1. Zr₀.₇₃₃Ta₀.₂₆₇C in Fm3̄m, no. 225, chemically disordered alloy: r2SCAN E_mix -28.4 meV per atom, enthalpic interaction parameter -0.290 eV per shared site, density 8.47 g/cm3, excess volume over the linear Vegard interpolation between end members -0.5 %
2. MoS₁.₇₆₇Te₀.₂₃₃ in P6₃/mmc, no. 194, chemically disordered alloy: r2SCAN+rVV10 E_mix 13.2 meV per atom, enthalpic interaction parameter 0.192 eV per shared site, density 5.24 g/cm3, excess volume over the linear Vegard interpolation between end members 2.1 %